Computed values

Formula & Case & Method & Remark & log10 of the fractional coverage of physisorbed or chemisorbed intact molecules in equilibrium with the gas at 250 °C, not counting reactions \\
\hline
methylated amorphous SiO2 (a model of SiOCH), with 2.8 Si-CH3 and 1.4 OH per nm² & (ethylcyclopentadienyl)(pyrrolyl)ruthenium adsorbed on a full inhibitor layer of bis(dimethylamino)dimethylsilane (bound by SiMe2(NMe2)2 + H* → SiC4H12N* + C2H7N; 0.7 per nm²), 1.45 nm² cell, gas at 10 Pa & transition-state theory on optB88-vdW//r²SCAN+rVV10 & not checked against measurements; one patch of a glass that a learned potential made; the slab may have a lower form; with estimated vibrations & -6.0 \\
amorphous Si₃N₄ with 4.3×10¹⁴ cm⁻² NH₂ and 4.3×10¹⁴ cm⁻² NH & Mo(CO)6 adsorbed on a full inhibitor layer of benzotriazole (bound by benzotriazole + NH2* → C6H4N3* + NH3; 3.4 per nm²), less one molecule per cell,, 1.16 nm² cell, gas at 10 Pa & transition-state theory on optB88-vdW//r²SCAN+rVV10 & not checked against measurements; one patch of a glass that a learned potential made; the slab has a lower form; with estimated vibrations & -4.8 \\
clean W(110) & HfCl4 adsorbed on a full inhibitor layer of 3-hexyne (bound by hexyne → C6H9* + ½ H2; 3.4 per nm²), 1.48 nm² cell, gas at 10 Pa & transition-state theory on r²SCAN+rVV10 & not checked against measurements; with estimated vibrations & -8.8 \\
clean Ru(0001) & dichlorobis(cyclopentadienyl)hafnium adsorbed, 1.01 nm² cell, gas at 10 Pa & transition-state theory on optB88-vdW//r²SCAN+rVV10 & not checked against measurements & -0.1 \\